Computed values

When AsTe2 [C2/m] is calculated with rev-vdW-DF2, the minimum first-shell distance around Te is 2.669 Å and the maximum first-shell bond length around tellurium is 2.973 Å.
We ran r2SCAN on Ba3SrPd4Te4 [C2] and found that its minimum first-shell distance around Te is 2.684 Å and its maximum first-shell bond length around tellurium is 2.730 Å.
When Sb2SSeTe [C2/m] is calculated with rev-vdW-DF2, the minimum first-shell distance around Te is 2.975 Å and the maximum first-shell bond length around tellurium is 3.010 Å.
We ran r2SCAN+D3(BJ) on Mo3PtS7Te [Pm] and found that its minimum first-shell distance around Te is 2.717 Å and its maximum first-shell bond length around tellurium is 2.717 Å.
When PtTa2Te6 [C2/m] is calculated with r2SCAN+D3(BJ), the minimum first-shell distance around Te is 2.667 Å and the maximum first-shell bond length around tellurium is 2.874 Å.
When InGa5Te3Se3 [Cm] is calculated with r2SCAN+D3(BJ), the minimum first-shell distance around Te is 2.633 Å and the maximum first-shell bond length around tellurium is 2.817 Å.
We ran HSE06 on Cs2Hg2Te3 [C2/m] and found that its minimum first-shell distance around Te is 2.823 Å and its maximum first-shell bond length around tellurium is 3.048 Å.
When Hg4SSe2Te [R3m] (+1.5% biaxial strain in the (10-10) plane) is calculated with r2SCAN (remark: doubtful: the k-mesh, or the interpolation on it, may be too coarse), the minimum first-shell distance around Te is 2.800 Å.
When Hf4ZrS8Te2 [C2/m] is calculated with r2SCAN+D3(BJ), the minimum first-shell distance around Te is 2.865 Å and the maximum first-shell bond length around tellurium is 2.871 Å.
We ran HSE06+D3 on ordered GaTe0.25S0.75 [Pm] and found that its minimum first-shell distance around Te is 2.596 Å and its maximum first-shell bond length around tellurium is 2.610 Å.
When K2SrCd2Te4 [C2/m] is calculated with HSE06, the minimum first-shell distance around Te is 2.773 Å and the maximum first-shell bond length around tellurium is 2.976 Å.
When Mg4WTe3O16 [C2] is calculated with HSE06, the minimum first-shell distance around Te is 1.836 Å and the maximum first-shell bond length around tellurium is 2.021 Å.